First-principles data

At the PBE level, a 2D sheet of MoReS4 (+2.4% biaxial strain in its plane) shows a mean distance to the closest neighbouring atom of 2.397 Å, a separation of the outermost nuclei along the surface normal of 3.126 Å, a shortest Mo–neighbor distance in the first coordination shell of 2.406 Å and a longest Mo–neighbour distance in the first coordination sphere of 2.472 Å. At the PBEsol level, CoNiGeSi in P4mm (on the lattice of PtNiGeSi) shows a mean distance to the closest neighbouring atom of 2.440 Å and an average nearest-neighbor distance at the 6-coordinate Co site of 2.473 Å.